DFT results

PBEsol+D3 predicts that a neutral Cu antisite on the Se site (3-fold site) in SrLaCuSe$_3$ (space group P-1) (36-atom cell, μ$_i$ = μ$_i$(pure element)) (remark: doubtful: it includes the strain energy of another functional's geometry) has an E$_{form}$ of 4.3 eV.
PBEsol predicts that Cd substituting for Pd (site 2 of 4) in Pd9NiSn2 (space group P4/mmm) (5.56% Cd) has a DOS within ~0.4 eV of E$_F$ of 0.924 states/eV per atom, a spin polarization near E$_F$ of -25.78 % and a maximum atom-resolved spin moment of 0.734 Bohr magnetons.
LDA predicts that a (11-20)-oriented surface of PdNi$_6$ (space group R-3m) (6.3-Å-thick slab) has a DOS within ~0.2 eV of E$_F$ of 1.818 states/eV per atom, a spin polarization near E$_F$ of -77.02 % and a maximum atom-resolved spin moment of 0.808 Bohr magnetons.
PBEsol predicts that ordered In$_{0.5}$Al$_{0.5}$Bi (space group I-42d) has an atomic volume of 35 A^3/atom.
PET-OMat-S (machine-learned potential) predicts that Co$_3$Ni$_2$Al$_5$ (space group P4/mmm) has a heat of formation of -0.6 eV/atom.
HSE06 gives ordered Hf$_{2.5}$Zr$_{0.5}$ZnO (space group Amm2) a theoretical E$_g$ of 0.0 eV.
HISS predicts that the (010) surface of V5Co (space group Cmmm) (6.1 Å film) (remark: doubtful: it includes the strain energy of another functional's geometry) has a surface energy σ of 3.5 J m⁻².
N12 predicts that a neutral Ag vacancy in AgBiSBr2 (space group Cmcm) (30-atom cell) (remark: doubtful) has a net spin magnetic moment per cell of 0.331 Bohr magnetons and a maximum atom-resolved spin moment of 0.038 Bohr magnetons.
HSE06 predicts that the neutral O vacancy in SrLa$_2$RuO$_6$ (space group R-3) (30-atom cell, μ$_i$ = μ$_i$(pure element)) has an E$_{form}$ of 4.3 eV.
HSE06 gives the neutral K vacancy (site 2 of 3) in K$_3$AlO$_3$ (space group C2/m) (28-atom cell, μ$_i$ = μ$_i$(pure element)) (remark: doubtful: it includes the strain energy of another functional's geometry) an E$_{form}$ of 3.5 eV.
PBEsol predicts that Ti$_5$Mo$_2$C$_7$ (space group R-3m) has a compression modulus of 293 GPa.
HSE06 predicts that a neutral Al vacancy (next to 2 Al, 2 As and 4 P) in Al2PAs (space group C2/m) (32-atom cell, from the pure elements) (remark: doubtful: it includes the strain energy of another functional's geometry) has an E$_{form}$ of 2.1 eV.
LAK gives a neutral interstitial H atom in dilithium metasilicate (space group Cmc2$_1$) (36-atom cell, μ$_i$ = μ$_i$(pure element)) (remark: doubtful: it includes the strain energy of another functional's geometry) an E$_{form}$ of 4.5 eV.
r2SCAN predicts that the neutral O vacancy (next to 4 Nb) in Nb$_6$Mn$_3$O$_{11}$ (space group P-3m1) (40-atom cell, μ$_i$ = μ$_i$(pure element)) (remark: not the ground state) has an E$_{form}$ of 6.7 eV.
PBEsol gives a neutral Fe antisite on the Al site (site 2 of 2) in Sc$_{12}$FeAl$_3$ (space group P4/mmm) (32-atom cell, μ$_i$ = μ$_i$(pure element)) an E$_{form}$ of 1.9 eV.
PBEsol gives TaNbWMo (space group F-43m) a DOS within ~0.4 eV of E$_F$ of 0.696 states/eV per atom.
HSE06 gives cubic perovskite strontium ferrate(IV) (space group Pm-3m) a DOS within ~0.4 eV of E$_F$ of 0.078 states/eV per atom, a spin polarization near E$_F$ of 98.75 %, a polycrystalline shear modulus in the Voigt-Reuss-Hill approximation of 103.9 GPa, a VRH Young's modulus of 258.4 GPa, a stiffness matrix element C11 of 284.6 GPa and a stiffness matrix element C12 of 109.5 GPa.
HSE06 gives a neutral Au vacancy in NiAuIn4 (space group P4/mmm) (24-atom cell, from the pure elements) (remark: doubtful: it includes the strain energy of another functional's geometry) an E$_{form}$ of 1.3 eV.
vdW-DF-C09 predicts that a N atom occupying a P lattice site in chalcopyrite cadmium tin diphosphide (1-in-16 replacement) has a theoretical HOMO-LUMO energy gap ΔE$_{HL}$ of 0.179 eV.
optB88-vdW gives a (110)-oriented surface of TiTaMoRh (space group F-43m) (4.4-Å-thick slab) a DOS within ~0.2 eV of E$_F$ of 0.761 states/eV per atom.
r2SCAN gives CaAg (space group Pm-3m) a DOS within ~0.4 eV of E$_F$ of 0.652 states/eV per atom.
r2SCAN predicts that SrPdGa2 (space group R-3m) has an a-axis length of 4.328 Å, a lattice constant c of 16.71 Å, a density ρ of 6.129 g/cm^3, a mean NN distance of 2.757 Å and a shortest interatomic distance of 2.570 Å.
HISS+SOC gives ordered Mg$_{0.25}$Zn$_{0.75}$Se$_{0.75}$Te$_{0.25}$ (space group R3m) a theoretical E$_g$ (direct) of 1.674 eV and an orientationally averaged effective hole mass (harmonic average) of 0.291 mₑ.
r2SCAN+D3(BJ)-ATM predicts that a (001)-oriented surface of FrCdI$_3$ (space group C2/m) (12.2-Å-thick slab) has an ionization potential (IP) of 6.0 eV.